Calculated properties

With r2SCAN, we obtain for MgNiPdIn (space group F-43m) a theoretical band gap of 0.0 eV.
With r²SCAN+rVV10, we obtain for cubic Cs₂AuBr (cesium gold bromide) (space group Fm3̄m, cubic) a theoretical least direct gap of 3.51 eV.
Calculations on orthorhombic Cr₅O₁₂ (chromium oxide) (space group Pbcn, orthorhombic) with r²SCAN+U yield a volume of 12 Å³/atom.
Calculations on cubic Eu-Ir-Pd compound Eu₂IrPd (space group Fm3̄m, cubic) with r2SCAN yield a volume of 22 Å³/atom.
Calculations on Sb2SeS2 (space group P21) with r²SCAN+rVV10 yield a net magnetic moment of 0.0 μB/atom.
Calculations on tetragonal Sc-Rh-Ag-Bi compound Sc₂RhAgBi₂ (space group P4̄m2, tetragonal) with r²SCAN+rVV10 yield a net magnetic moment of 0.0 μB/atom.
With r2SCAN, we obtain for orthorhombic Nd₂ZnO₄ (neodymium zinc oxide) (space group Pmm2, orthorhombic) a volume of 14 Å³/atom.
With HSE06, we obtain for trigonal MgSiF₆ (magnesium fluosilicate) (space group P312, trigonal) a net magnetic moment of 0.0 μB/atom.